Computed values

AgCdIn2V3O12 (space group C2/c) by HSE06 -> calculated smallest valence-to-conduction band separation at the same k-point 3.76 eV
triclinic Cl2 F4 Rb2 Te1 (space group P-1) by r2SCAN -> mean atomic volume 24.5 Å3/atom